compound & symmetry & functional & result \\
\hline
Pd2PtIn & I4/mmm & r2SCAN & net magnetic moment μ 0.00 Bohr magnetons per atom \\
BAsO3 & Cc & r2SCAN & ε∞ 3.14; lowest Γ-point optical vibrational wavenumber 77 1/cm; wavenumber of the highest vibrational mode at the Brillouin zone center with TO–LO splitting 1411 1/cm \\
Ga4Au5Sb3 & R-3m & r2SCAN+rVV10 & E_f -0.08 eV/atom \\
Pd2CuIn & I4/mmm & r2SCAN & flat-surface absorptance averaged over the solar spectrum 33 %; plasmonic FOM (−Re ε/Im ε) at 633 nm 0.42; power reflection coefficient at 633 nm 59 %; T_vis (daylight, 10 nm thick film) 31 %; ΔR between polarizations at 633 nm 10 points; principal plasma energy ratio ħω_p,mid/ħω_p,max 0.72 \\